DFT results

## clean (0001) surface of ruthenium, surface Ru atom (bonded to 9 Ru, and to N of the adsorbate; 0.2 Å above the adsorbate-free surface's top heavy atom; one of 3 alike) beside intact adsorbed ZrCp(NMe2)3, θ = 0.99 nm⁻²
r²SCAN ΔSCF on r²SCAN+rVV10 geometries results
remark: its lab check passed, but had no case like this
Ru 3d5/2 BE (vs. EF, one-point calibration to experiment): 279.80 eV
Ru 3d5/2 binding energy shift relative to the substrate peak: -0.20 eV
initial-state part of BE(Ru 3d5/2) − BE(substrate Ru 3d5/2): -0.20 eV
final-state component of the Ru 3d5/2 CLS (referenced to the substrate line): 0.00 eV

## pristine RuAl (110) facet, surface Ru atom (bonded to H, 6 Al and 4 Ru, and to Si of the adsorbate; 0.2 Å above the adsorbate-free surface's top heavy atom) beside intact adsorbed SiH3, θ = 1.00 nm⁻²
RPBE ΔSCF on r²SCAN+rVV10 geometries results
remark: its lab check passed, but had no case like this; partly dissociated, with a bond stretched by over 18%; its calibration, in a metal, may not carry over; at best metastable, as a reacted form is lower
Ru 3d5/2 BE (vs. EF, one-point calibration to experiment): 278.99 eV